Computed values

formula & system & theory & remark & result \\
\hline
TeO$_{2}$ (100) covered by Ag (001) & - & r2SCAN+rVV10 & - & equilibrium interface separation d$_{eq}$ 2.25 Å \\
GeSb$_{2}$Te$_{4}$ (0001) [R$\bar{3}$m] covered by Pd$_{7}$Se$_{4}$ (100) [P2$_{1}$2$_{1}$2] & - & r2SCAN+rVV10 & - & shortest nearest-neighbour distance across the interface 2.56 Å; interface dipole potential step ΔV 0.29 eV \\
MnSb (10$\bar{1}$0) [P6$_{3}$/mmc]/RbF (100) [Fm$\bar{3}$m] contact & - & r2SCAN+rVV10 with HSE06 band edges & this method failed a lab check: a barrier's change between two metals on one substrate & Schottky barrier to the conduction band 4.19 eV; Schottky barrier to the valence band 3.55 eV \\
BeSe (100) [F$\bar{4}$3m] covered by AgScO$_{2}$ (01$\bar{1}$2) [R$\bar{3}$m] & - & r2SCAN+rVV10 & - & ideal work of separation (W$_{sep}$) 1.07 J/m^2; shortest nearest-neighbour distance across the interface 1.54 Å; interface dipole potential step ΔV -1.14 eV \\
ZnSiAs$_{2}$ (110) [I$\bar{4}$2d] on a Ge (110) [Fd$\bar{3}$m] substrate & - & r2SCAN+rVV10 & not checked against measurements & valence-band offset (ZnSiAs$_{2}$ minus Ge) -0.71 eV; conduction-band offset (ZnSiAs$_{2}$ minus Ge) 0.25 eV \\
SrTiO$_{3}$–K$_{0.5}$Na$_{0.5}$Ta$_{0.25}$Nb$_{0.75}$O$_{3}$ heterointerface, pseudomorphic on Sr$_{0.5}$Pb$_{0.5}$TiO$_{3}$(001) & - & a dielectric-dependent hybrid + spin-orbit coupling & this method failed a lab check: barrier for electrons & conduction-band offset (K$_{0.5}$Na$_{0.5}$Ta$_{0.25}$Nb$_{0.75}$O$_{3}$ minus SrTiO$_{3}$) -0.474 eV \\
Sr$_{3}$SiO$_{5}$ (101) [P4/ncc] on a BaH$_{2}$ (001) [Pnma] substrate & - & r2SCAN+rVV10 with HSE06 band edges & - & valence-band offset (Sr$_{3}$SiO$_{5}$ minus BaH$_{2}$) -0.45 eV; conduction-band offset (Sr$_{3}$SiO$_{5}$ minus BaH$_{2}$) 1.28 eV \\
amorphous Si0.6Er0.4O1.8 on monolayer MoS2 & - & r2SCAN with hybrid band edges & a learned potential made the glass; this method failed its lab check; 4f levels left out & conduction-band offset ΔE$_{c}$ (Si$_{0.6}$Er$_{0.4}$O$_{1.8}$ relative to MoS$_{2}$) 2.785 eV; valence-band offset ΔE$_{v}$ (hole barrier) 2.605 eV \\
largely disordered ZnZr on amorphous ZrO2 & - & r²SCAN & a learned potential made the glass & workfunction of the detached gate metal 3.417 eV; work of separation with slabs frozen at the interface geometry 3.749 J/m^2 \\
amorphous Sn0.9La0.1O1.95 on SiGe & - & r²SCAN & a learned potential made the glass; this method failed its lab check & dielectric layer mass density 6.158 g/cm^3; ion-clamped dielectric constant of the insulator 3.995 \\
R-3m CuInO2(11-20) on F-43m GaAs(110) & - & r2SCAN+rVV10 & - & ideal work of separation (W$_{sep}$) 1.29 J/m^2; shortest nearest-neighbour distance across the interface 1.94 Å; interface dipole potential step ΔV -0.66 eV \\
ThIr$_{5}$ (11$\bar{2}$1) [P6/mmm] covered by SrSn (010) [Cmcm] & - & r2SCAN+rVV10 & - & ideal work of separation (W$_{sep}$) 2.40 J/m^2; shortest nearest-neighbour distance across the interface 2.70 Å; Φ(SrSn) − Φ(ThIr$_{5}$) -2.38 eV \\
YAl0.5Sc0.5O3/KTa0.25Sb0.75O3 on SrTiO3(001) & - & a dielectric-dependent hybrid + spin-orbit coupling & this method failed a lab check: barrier for electrons & conduction-band offset (KTa$_{0.25}$Sb$_{0.75}$O$_{3}$ minus YAl$_{0.5}$Sc$_{0.5}$O$_{3}$) -3.829 eV \\
SrTiO$_{3}$ (100) [Pm$\bar{3}$m] on an OsAs$_{2}$ (101) [Pnnm] substrate & - & r2SCAN+rVV10 with HSE06 band edges & - & valence-band offset (SrTiO$_{3}$ minus OsAs$_{2}$) -2.58 eV; conduction-band offset (SrTiO$_{3}$ minus OsAs$_{2}$) -0.50 eV \\
Pm-3m TiRu(110) on I-42d CuAlTe2(110) & - & r2SCAN+rVV10 & - & shortest nearest-neighbour distance across the interface 2.37 Å; interface dipole potential step ΔV 0.38 eV \\
ScTaO$_{4}$ (010) [P2/c] on a Rb$_{2}$PtC$_{2}$ (11$\bar{2}$0) [P$\bar{3}$m1] substrate & - & r2SCAN+rVV10 with HSE06 band edges & - & valence-band offset (ScTaO$_{4}$ minus Rb$_{2}$PtC$_{2}$) -3.57 eV; conduction-band offset (ScTaO$_{4}$ minus Rb$_{2}$PtC$_{2}$) 0.73 eV \\
LaScO$_{3}$–SrZrO$_{3}$ heterointerface, pseudomorphic on LaScO$_{3}$(001) & - & a dielectric-dependent hybrid + spin-orbit coupling & this method failed a lab check: barrier for electrons & conduction-band offset (SrZrO$_{3}$ minus LaScO$_{3}$) -0.803 eV \\
Ta$_{2}$Te$_{3}$ (20$\bar{1}$) [C2/m] covered by Ta$_{4}$AlC$_{3}$ (0001) [P6$_{3}$/mmc] & - & r2SCAN+rVV10 & - & ideal work of separation (W$_{sep}$) 1.62 J/m^2; shortest nearest-neighbour distance across the interface 2.68 Å; Φ(Ta$_{4}$AlC$_{3}$) − Φ(Ta$_{2}$Te$_{3}$) 0.09 eV \\
Pm-3m LaAlO3(110) on P213 RuSi(110) & - & r2SCAN+rVV10 with HSE06 band edges & - & valence-band offset (LaAlO$_{3}$ minus RuSi) -3.65 eV; conduction-band offset (LaAlO$_{3}$ minus RuSi) 0.52 eV \\
SiGe (110) contacted by Ni$_{2}$P & - & r²SCAN & - & γ$_{int}$ 0.60 J/m^2 \\
S_Si at the Ti$_{5}$Si$_{3}$(0001)/Si(111) interface & 1.95 x 10^14 cm^-2 & HSE & another sort of site lies lower; the contact is strongly strained; a lone dopant may differ; an idealized interface; the same calculation in r2SCAN failed its lab check & ΔE$_{seg}$ (Ti$_{5}$Si$_{3}$ bulk → interface) -1.57 eV \\
LaAlO$_{3}$ (11$\bar{2}$0) [R$\bar{3}$c] on a PbSe (110) [Fm$\bar{3}$m] substrate & - & r2SCAN+rVV10 with HSE06 band edges & - & valence-band offset (LaAlO$_{3}$ minus PbSe) -2.64 eV \\
CaF$_{2}$ (111) [Fm$\bar{3}$m] covered by Cd (0001) [P6$_{3}$/mmc] & - & r2SCAN+rVV10 & - & shortest nearest-neighbour distance across the interface 2.84 Å; interface dipole potential step ΔV 0.51 eV \\
4H-SiC (0001) contacted by Zr$_{3}$In & - & r²SCAN & - & γ$_{int}$ 0.29 J/m^2 \\
MgTe (10$\bar{1}$0) [P6$_{3}$mc] covered by BP (110) [F$\bar{4}$3m] & - & r2SCAN+rVV10 & - & ideal work of separation (W$_{sep}$) 0.59 J/m^2; shortest nearest-neighbour distance across the interface 2.35 Å; interface dipole potential step ΔV 0.02 eV \\
SrF$_{2}$ (110) covered by Ag (111) & - & r2SCAN+rVV10 with HSE06 band edges & - & Schottky barrier to the conduction band 4.33 eV \\
I-42d AgAlTe2(110) on Pnnm Bi2O2S(021) & - & r2SCAN+rVV10 & - & ideal work of separation (W$_{sep}$) 0.51 J/m^2; shortest nearest-neighbour distance across the interface 1.71 Å; interface dipole potential step ΔV 1.03 eV \\
Si (111) contacted by Ru$_{2}$Si & - & r2SCAN with HSE06 band edges & this method failed its lab check & Schottky barrier to the conduction band 0.66 eV; Schottky barrier to the valence band 0.46 eV \\
Cu (110) [Fm$\bar{3}$m] covered by BN (110) [F$\bar{4}$3m] & - & r2SCAN+rVV10 & an idealized interface; this method failed its lab check & reciprocal of the relaxed-ion interface capacitance per unit area -3.8 m²/F; relaxed-ion EOT penalty -1.3 Å \\
Pd$_{20}$Te$_{7}$ (10$\bar{1}$1) [R$\bar{3}$]/CaNb$_{2}$O$_{4}$ (010) [Pbcm] contact & - & r2SCAN+rVV10 with HSE06 band edges & this method failed a lab check: a barrier's change between two metals on one substrate & Schottky barrier to the conduction band 2.04 eV; Schottky barrier to the valence band 0.05 eV \\
Ni2Ge on AlSb(001) & - & r2SCAN with HSE06 band edges & this method failed a lab check: a barrier's change between two contacts on one III–V crystal; this method failed a lab check: a barrier's change between two nitrides or other such compounds on Si or Ge & Schottky barrier to the conduction band 0.93 eV; Schottky barrier to the valence band 0.65 eV \\
AlP0.5625Sb0.4375/MgS on GaAs(110) & - & HSE06 + spin-orbit coupling & this method failed a lab check: barrier for electrons & conduction-band offset (MgS minus AlP$_{0.5625}$Sb$_{0.4375}$) 0.485 eV \\